We ran r²SCAN molecular dynamics on one impact of a neutral 25 eV He atom on fluorinated monoclinic HfO$_{2}$(-111) at a coverage of 18.3 F nm⁻² (0° incidence (along the normal), aimed 0.1 Å from the top Hf atom, passing an F 1.8 Å above the top at 0.54 Å and an Hf at the top at 0.10 Å, slab temperature 0 K, depths from the uppermost host atom, positive into the slab) (remark: one trajectory, not a mean) and found that its increase in potential energy at t = 0.4 fs is 0.01 eV, its increase in potential energy at t = 2.2 fs is 0.10 eV, its increase in potential energy at t = 4.1 fs is 1.39 eV, its increase in potential energy at t = 6.2 fs is 10.87 eV, its increase in potential energy at t = 7.2 fs is 14.40 eV and its increase in potential energy at t = 9.4 fs is 4.15 eV.